First-principles data

PET-OMat-S (machine-learned potential) gives In4GaAs4Sb [R3m] a lowest Γ-point phonon frequency excluding acoustic modes (imaginary reported as negative) of 26.39 cm⁻¹.